Simulation summary

| Formula | Space group | Case | Theory | Remark | Result |
|---|---|---|---|---|---|
| Pt1 S10 Sn4 | P-3m1 | antimony atom occupying a sulfur lattice site (site 3 of 5), 1 in 30 | MS-PBEl | doubtful: the moment doesn't fit the electron count, so bands are partly filled on this k-mesh | net spin moment of the cell 0.750 μB; largest spin moment on one atom 0.130 μB |
| tetragonal zircon BiVO₄ | I4₁/amd | indium atom occupying a bismuth lattice site, 1 in 8 | evGW0@PBEsol | - | calculated widest gap near the Fermi level 4.402 eV; calculated gap between filled and empty levels 4.402 eV |
| Be1 S1 Te2 Zn2 | P6₃mc | - | GGA-PBEsol | - | lowest optical phonon at the zone centre (negative if imaginary) 29.09 cm⁻¹ |
| Ba2 Fe1 La1 O6 | Fm-3m | - | MACE-MPA-0 (machine-learned potential) | not the ground state | shear modulus (Hill average) 44.51 GPa; Young's modulus (Hill average) 117.0 GPa; elastic constant C11 176.5 GPa; elastic constant C12 68.83 GPa; elastic constant C44 39.18 GPa; Poisson's ratio (Hill average) 0.314 |
| Ag1 Ga1 Sc1 | P-62m | - | GGA-PBEsol | - | bulk modulus 98 GPa |
| Ag1 K2 S4 V1 | Fddd | (010) facet, 9.6 Å film | HSE | - | mean distance to the nearest neighbour 2.430 Å; distance between the film's outermost nuclei 8.938 Å; shortest distance between two atoms 2.133 Å |
| N1 O2 Ti6 | P-31m | (11-20) facet, 5.1 Å film | GGA-PBEsol | - | density of states within about 0.2 eV of the Fermi level 1.532 states/eV per atom |
| pyrite-type PdN₂ | Pa-3 | platinum atom occupying a palladium lattice site, 1 in 16 | optB86b-vdW | doubtful: it includes the strain energy of another functional's geometry | substitution energy 0.30 eV |
| ordered Hf₀.₈Zr₀.₂S₀.₂Se₁.₈ | P3m1 | neutral antisite zirconium on the hafnium sublattice (site 3 of 4), 45-atom cell | r²SCAN+D3(BJ)-ATM | - | calculated widest gap near the Fermi level 0.728 eV; calculated gap between filled and empty levels 0.728 eV |
| Co1 Ga1 Sc2 | - | (110) film, about 9 Å thick | HSE | not the ground state | net moment 0.20 μB/atom |
| Al1 Cl4 Cu1 | I-4 | zinc atom occupying an aluminum lattice site, 1 in 5 | r²SCAN | - | net spin moment of the cell 1 μB; largest spin moment on one atom 0.189 μB |
| Mo1 Nb1 Sn4 | I4/mcm | aluminum atom occupying a tin lattice site, 6.25% Al | HISS | - | density of states within about 0.4 eV of the Fermi level 0.439 states/eV per atom |
| Ce1 Ge2 Ni2 | I4/mmm | - | GGA-PBEsol | - | volume 16.1 Å³/atom |
| Ge2 Hf1 Nb1 Pt2 | Pmn2₁ | - | r²SCAN | - | volume 16.3 Å³/atom |
| Sc3 Se1 | Pnma | lanthanum atom occupying a scandium lattice site (14-fold site), 1 in 24 | r²SCAN+SOC | - | density of states within about 0.4 eV of the Fermi level 0.960 states/eV per atom |
| Co5 Fe2 Ni2 Si1 | P4/mmm | - | BEEF-vdW | - | calculated band gap 0.00 eV |
| Ga6 Mg1 Sc1 | P4/mmm | lead atom occupying a gallium lattice site (site 1 of 2), 1 in 24 | HSE | - | density of states within about 0.4 eV of the Fermi level 0.349 states/eV per atom |
| Ag5 Al2 | I4/mmm | (110) facet, 10.8 Å film | r²SCAN+D3(BJ)-ATM | - | density of states within about 0.2 eV of the Fermi level 0.330 states/eV per atom |
| L12 MnPt3 | Pm-3m | Li substituting for Pt, 1 in 24 | HSE | doubtful: it includes the strain energy of another functional's geometry | substitution energy -0.19 eV |
| As2 Cr1 Mo1 | Pmc2₁ | (110) facet, 14.5 Å film | GGA-PBEsol | doubtful | surface energy 1.44 J/m2 |
| cubic Laves phase PuPt₂ | - | - | optB88-vdW | - | density of states within about 0.4 eV of the Fermi level 2.195 states/eV per atom; spin polarisation near the Fermi level 79.12 %; largest spin moment on one atom 5.167 μB |
| Mo1 Nb2 Ti4 | P-1 | (001) facet, 12.1 Å film | r²SCAN | - | mean distance to the nearest neighbour 2.636 Å; distance between the film's outermost nuclei 10.79 Å; shortest distance between two atoms 2.557 Å |
| Cs4Au2Cu2TeSe2S | P1 | - | LDA | doubtful: it includes the strain energy of another functional's geometry | energy of mixing from Cs2AuCuTeSe and Cs2AuCuSeS in the Cm structure 4.048 meV/atom |
| Ag3Te | P63/mmc | (10-11) surface, 10.6 Å film | AM05 | doubtful: it includes the strain energy of another functional's geometry | surface energy 0.35 J/m2 |